DFT results

With MACE-MPA-0 (machine-learned potential), we obtain for a 2D sheet of Br3Pd [C2/m] (number of layers: 1) (remark: doubtful: it includes the strain energy of another functional's geometry) an energy of formation of -0.40 eV/atom.

Calculations on the (100) surface of CaRhGeSi2 [I4mm] (4.2 Å film) with DFT-r2SCAN (remark: doubtful) yield a density of states within about 0.2 eV of the Fermi level of 0.493 states/eV per atom.

Calculations on the (100) Au3Cu7 surface [C2/m] (19.9 Å slab) with DFT-r2SCAN yield a mean distance to the nearest neighbour of 2.598 Å, a distance between the film's outermost nuclei of 18.48 Å and a shortest distance between two atoms of 2.567 Å.

With HSEsol, we obtain for the (10-10) surface of Sc2S [P63/mmc] (5.9 Å film) (remark: doubtful: it includes the strain energy of another functional's geometry) a surface energy of 1.19 J/m2.